First-principles data

When the reaction 1/2 H2(g) → H(surface) on clean InP(110) surface after uptake of 10.9 H atoms/nm² (1.47 nm² cell) is calculated with RPBE//r2SCAN+rVV10 (remark: r2SCAN+rVV10 missed its lab check on metals; a rebuilt layer, which a real surface needn't reach), the mean reaction energy (from zero up to this coverage) is 0.02 eV and the mean reaction energy (from 8.2 per nm² up to this coverage) is 0.35 eV. When a Zn atom (bonded to 5 O; to 4 O without the defect; 2.58 Å from the defect) at interstitial H (charge +1; as a hydroxyl; nearest metals Ga at 2.3 Å, Zn at 2.6 Å, Zn at 2.6 Å, Ga at 3.1 Å and Zn at 3.1 Å) in amorphous oxide of Ga and Zn in the atomic ratio 2:1 is calculated with LAK on r2SCAN geometries (remark: such values missed their lab check; a learned potential made the glass), the quadrupole coupling C_Q of ⁶⁷Zn is 20.3 MHz. We ran r2SCAN+rVV10//rev-vdW-DF2 on the BHF2/Rh(100) adsorption system (remark: the same calculation in rev-vdW-DF2 missed its lab check; some starts fell apart, so it may be short-lived) and found that its adsorption energy (negative if bound) is -0.14 eV and its formation energy (against HF(g), BH3(g) and H2(g)) is -3.16 eV. We ran DD-r2SCAN on the Nb–H complex (Nb_Hf–H_i) in monoclinic hafnia (in its lowest form at each charge) (remark: not checked against measurements) and found that its transition level above valence band (0/-1) is 4.67 eV, its pressure coefficient of the transition level's height above the valence band (0/-1) is 26 meV/GPa and its pressure coefficient of the transition level's depth below the conduction band (0/-1) is -18 meV/GPa. We ran r2SCAN+rVV10 on rev-vdW-DF2 geometries on an ordered monolayer of the phosphonic acid C6H6F9O3P (R-PO(OH)2 → RPO3H* + H*, R = 1H,1H,2H,2H-perfluorohexyl, H* on a surface anion) on pristine (10-10) face of AlN (2.59 molecules per nm², 2 per cell) (remark: this kind of calculation missed its lab check; such changes were mostly too negative; protons moved, so the layer isn't quite the equation's product) and found that its change in work function on coating (the step in the vacuum level, with no band bending) is 2.29 eV. When the reaction N2H4* → 2 NH2* on Ru(10-15) precovered with 2.2 tmm per nm² (1.35 nm² cell, tmm: trimethylenemethane) is calculated with harmonic transition-state theory on rev-vdW-DF2 (remark: this method missed its lab check on clean surfaces' barriers; the layer rearranges into a lower form than its reference; the layer has a lower arrangement that the search missed; counts from the reactant's rearranged layer; the search may have missed a lower arrangement of the layer), the log10 of the forward rate constant in s⁻¹ (200 °C) is 8.7, the log10 of the forward rate constant in s⁻¹ (300 °C) is 9.6 and the log10 of the forward rate constant in s⁻¹ (400 °C) is 10.1. When an N atom (in C6H20AlN3; bonded to 2 C and Al) of reacted Al(NMe2)3 (turned into C6H20AlN3 (with H2 from the slab, on O)) on SiO2(0001) (α-quartz, 9.7 geminal silanols/nm²) (coverage 0.70 per nm²) is calculated with HSE06 ΔSCF on r2SCAN+rVV10 geometries (remark: its lab check passed, but had no case like this; other products may be lower), the core-level N 1s binding energy (from the vacuum level of the adsorbate-free surface, calibrated to one measured line) is 403.90 eV. When Co incorporated on the Mg sublattice (Co_Mg) in magnesia (charge +2, spin 1/2, about D3d symmetry, nucleus: Co with 6 O at 1.92 Å, part of the defect and with the most spin) is calculated with DD-PBE0 on HSE06 geometries (remark: not checked against measurements), the quadrupole coupling eQVzz/h of ⁵⁹Co is 148 MHz. We ran LAK on r2SCAN+rVV10 geometries on 2H-WSe2:Re (P63/mmc, [Re] = 5.0×10²⁰ cm⁻³, 3.12% of W sites) (bulk layered crystal, periodic array of neutral dopants, at the undoped r2SCAN+rVV10 lattice, site symmetry mm2, no spin-orbit coupling) (remark: not checked against measurements; another form is close in energy, and other methods may prefer it) and found that its calculated mean energy of the majority-spin Re d level in the gap (above the valence band edge) is 0.74 eV, its calculated bottom of the majority-spin Re d level in the gap (above the valence band edge) is 0.68 eV, its calculated top of the majority-spin Re d level in the gap (above the valence band edge) is 0.80 eV, its filling of the majority-spin Re d level in the gap is 100 % and its share on Re of the majority-spin Re d level in the gap is 30 %. When AlH(N(CH3)2)2/RuAl(110) (Al/Ru-terminated) is calculated with rev-vdW-DF2, the longest C-H bond length within the adsorbate is 1.17 Å and the Al-H bond length within the adsorbate is 1.83 Å. We ran DFT (PBEsol) on interstitial F in a stack of amorphous SiO2 between TaN(001) electrodes with 4.0 more O per nm² (1.7 Å from the electrode's outer plane at interface 1, 8.0×10¹³ per cm²) (remark: one site in one model) and found that its number of Bader electrons that the electrode gains from the defect is -0.49 and its Bader charge of the F atom is -0.68 e. We ran rev-vdW-DF2//r2SCAN+rVV10 on Mo(CO)6 adsorbed on GaN(0001), with OH on three in four of the top Ga atoms and H2O on the rest (coverage 0.95 per nm², intact) (remark: not checked against measurements; the slab has an unscreened polarization field; the surface is metastable, as it has a lower form) and found that its adsorption energy (negative if bound) is -0.31 eV. We ran RPBE-D3//r2SCAN+rVV10 on SiMe3(NMe2) adsorbed on bare rutile GeO2(110) (coverage 0.93 per nm², reacted: split into SiC3H9 (on O) and C2H6N (on Ge), 1 Si-N bond opened) (remark: not checked against measurements; depends on the slab's thickness; other products may be lower) and found that its reactive adsorption energy from the gas (negative if exothermic) is -1.82 eV. We ran LAK on r2SCAN geometries on an O atom (bonded to 2 Ga and 1 Zn; 3.69 Å from the defect) at an O vacancy holding one H (charge -1; as H on metal; the missing O was bonded to 3 Ga; nearest metals Ga at 1.7 Å, Ga at 1.7 Å, Ga at 1.7 Å, Ga at 3.5 Å and Ga at 3.7 Å) in amorphous In-Ga-Zn-O (In:Ga:Zn = 1:4:1) (remark: such values missed their lab check; a learned potential made the glass; metals trap two of the electrons, and in HSE06 such forms are almost never as stable as charge +1) and found that its quadrupole coupling C_Q of ¹⁷O is 4.31 MHz. When the Te–Te complex (Te_Si–Te_Si) in silicon (in its lowest form at each charge) is calculated with hybrid DFT (HSE06) (remark: a charge isn't stable at this strain), the change in formation energy at +2% biaxial strain in the (001) plane in the most favourable orientation (charge 0) is -487 meV. When Si on Al's site in alpha-Al2O3 in R-3c (net spin 1 μB at charge -2 and 0 μB at charge -3) is calculated with DD-r2SCAN (remark: such values missed their lab check), the relaxation energy (charge -2, from the geometry of charge -3) is 2.73 eV and the relaxation energy (charge -3, from the geometry of charge -2) is 1.96 eV. We ran PBEsol on r2SCAN+rVV10 geometries on (0001)-oriented wurtzite Al0.86B0.14N between shorted (111)-oriented tungsten electrodes (8 cation planes thick, ordered alloy with zigzag chains of the rarer cation, bcc W strained to fit the film, abrupt single-domain model) (remark: not checked against measurements) and found that its out-of-plane electric field in the film (negative if it opposes the polarization) is -3.6 MV/cm. When vanadium incorporated on the B sublattice in cubic boron nitride in F-43m (net spin 2 μB at charge 0 and 3 μB at charge -1) is calculated with hybrid DFT (HSE06) (remark: such values missed their lab check), the emission width at 0 K (hole capture at charge -1) is 0.53 eV. We ran DFT (r2SCAN) on the H–H complex (H_i–H_i) in ordered Hf0.5Zr0.5O2 in Pc (polar orthorhombic phase, Hf and Zr in alternate (001) planes, charge -2, C1 symmetry, atom: the defect's H with the longer distance to its nearest Zr, with 2 Zr, 1 Hf, 1 H and 4 O as neighbours) and found that its on-site force constant (stiffest axis, with all other atoms held) is 9.09 eV/Å², its on-site force constant (middle axis, with all other atoms held) is 6.70 eV/Å², its on-site force constant (softest axis, with all other atoms held) is 3.61 eV/Å² and its harmonic zero-point energy with H less that with D is 70 meV. When the step Al(CH3)3* + ZrI4* → Al(CH3)3I* + ZrI3* on ZrAl3(110) (D0_23 structure, Al-terminated) is calculated with harmonic transition-state theory on rev-vdW-DF2 (remark: this method missed its lab check on barriers; close to its periodic image, so may depend on the cell's size; the path's real top is probably higher; only an estimate, as no saddle converged), the log10 of the forward rate constant in s⁻¹ (200 °C, per site at unit coverages) is -6.4, the log10 of the forward rate constant in s⁻¹ (300 °C, per site at unit coverages) is -3.3 and the log10 of the forward rate constant in s⁻¹ (400 °C, per site at unit coverages) is -1.1. We ran transition-state theory on HSE06//r2SCAN+rVV10 on a single Ge adatom on Ge(100)-(2×1), with one H on each dimer atom (remark: the same calculation in r2SCAN+rVV10 missed its lab check on barriers; the prefactor is assumed, and may be tenfold off) and found that its rate per path of hopping in the easiest direction (25 °C) is 1.1e-06 s⁻¹, its rate per path of hopping in the easiest direction (100 °C) is 0.0082 s⁻¹, its rate per path of hopping in the easiest direction (250 °C) is 230 s⁻¹ and its rate per path of hopping in the easiest direction (400 °C) is 70000 s⁻¹. We ran ωB97X-D3(BJ) on the gas-phase oxidative addition Rh(EtCp)(CO) + SiH2Cl2 → RhH(SiHCl2)(EtCp)(CO) and found that its reaction entropy at 298 K and 1 bar is -190.5 J/(mol K) and its zero-point contribution to the reaction enthalpy is 8.4 kJ/mol. When an O atom (bonded to 3 Ga; 3.16 Å from the defect) at an O vacancy holding one H (charge -1; as H on metal; the missing O was bonded to 2 Ga and 1 Zn; nearest metals Ga at 1.6 Å, Ga at 1.6 Å, Zn at 2.3 Å, Ga at 2.9 Å and Ga at 3.1 Å) in amorphous oxide of Ga and Zn in the atomic ratio 5:1 is calculated with HSE06 on r2SCAN geometries (remark: such values missed their lab check; a learned potential made the glass; metals trap two of the electrons), the quadrupole coupling C_Q of ¹⁷O is 5.30 MHz. We ran r2SCAN+rVV10 on the band of the bend of OH bonded to Ga and In (mixed with the bend of NH bonded to C and Si; the lower in wavenumber of 2 such; one mode per cell) at the reacting site before the step O-H* + O-SiH2(NHtBu)* → (O)2SiH2* + tBuNH2 (earlier: SiH2(NHtBu)2 binds at O-H and loses NHtBu as tBuNH2) on amorphous InGaZnO4 with a surface OH density of 6.9 nm⁻² (1.2 nm² cell) (remark: such values missed their lab check in r2SCAN+rVV10; one small patch, and a learned potential made the glass) and found that its harmonic wavenumber is 678 cm-1. We ran DFT (r2SCAN) on the F–Ge complex (F_O–Ge_La) in hexagonal lanthana in P-3m1 (charge 0, on the O site with 4 La at 2.37 to 2.45 Å) and found that its Bader charge of O (mean over 2 atoms 2.5 Å from the defect's centre) is -1.36 e, its Bader charge of O (mean over 2 atoms 3.0 Å from the defect's centre) is -1.41 e, its Bader charge of O (one atom 3.3 Å from the defect's centre) is -1.36 e, its Bader charge of La (mean over 2 atoms 3.3 Å from the defect's centre) is 2.12 e, its Bader charge of La (one atom 3.4 Å from the defect's centre) is 2.11 e and its Bader charge of O (one atom 3.6 Å from the defect's centre) is -1.40 e. When [Ti(C2O4)(OH)2(H2O)2](aq) + C2H2O4(aq) = [Ti(C2O4)2(H2O)3](aq) + H2O (ligand, in any protonation state: oxalate) is calculated with r2SCAN-D4/SMD//B3LYP-D4 with 12 explicit outer waters (remark: not checked against measurements, and ωB97M-V/SMD's mean absolute error on binding constants is 2.5 log units), the log10 of the equilibrium constant at 25 °C is 3.6. When a short-circuited capacitor of tetragonal P4mm PbZr0.5Ti0.5O3(001) with O-terminated RuO2(101) electrodes (11 cation planes thick, ending in (Zr,Ti)O2, ordered alloy, rutile RuO2 strained to fit the film, abrupt single-domain model) is calculated with r2SCAN+rVV10 (remark: not checked against measurements; the electrode is strained by up to 5.5%; an electrode reconstructed; sensitive to spin), the electric displacement field in the film's middle is 63.0 μC/cm². We ran DLPNO-CCSD(T)/CBS//B3LYP-D4 plus ωB97M-V/SMD solvation on the aqueous cleavage of the Si-N bond of SiF3-NHCH3 (a cluster model of SiCN) by OH⁻ (3 further explicit waters, etchant at 1 mol/L, associative path) (remark: this method missed its lab check; the change with temperature is unreliable; ωB97M-V's Si-N barriers are far below those from measured etch rates) and found that its log10 of the Eyring rate per bond in s⁻¹ (80 °C, 1 mol/L of etchant) is 5.2. We ran rev-vdW-DF2 on NH3* + Cl* → NH2* + HCl* over Al/Cu-terminated η2-CuAl(001), axes labelled so that b < c < a (remark: not checked against measurements) and found that its reaction energy (each species adsorbed separately) is 1.31 eV. When SiH(NMe2)3 adsorbed on bare β-Si3N4(0001) (coverage 0.67 per nm², intact) is calculated with rev-vdW-DF2//r2SCAN+rVV10 (remark: not checked against measurements; the surface is metastable, as it has a lower form; at best metastable, as a reacted form is lower in r2SCAN+rVV10), the adsorption energy (negative if bound) is -3.08 eV. When a Ti interstitial defect (Ti_i) in triclinic ordered GeSe0.75S0.25 in P-1 (an ordered alloy) is calculated with r2SCAN+rVV10 with HSE06 band edges (remark: a lower state may be missing; less sure for a partly filled d or f shell), the transition level above valence band (+3/+2) is 0.46 eV, the transition level below conduction band (+3/+2) is 0.99 eV, the transition level above valence band (+2/0) is 0.88 eV and the transition level below conduction band (+2/0) is 0.58 eV. When Cl on C's site next to Si on C's site in 4H-SiC in P63mc (4H polytype, charge +2, spin 1/2, on the hexagonal site of C and the quasi-cubic site of C, about Cs symmetry, nucleus: Si with 4 C at 1.88 to 1.89 Å and 1 Si at 2.64 Å, 2.64 Å from the atom with the most spin, mean of 2 alike) is calculated with PBEsol on HSE06 geometries (remark: the isotropic part lacks core polarization), the isotropic ²⁹Si hyperfine coupling a is -31.5 MHz and the axial ²⁹Si hyperfine coupling b (A∥ = a + 2b) is -0.79 MHz.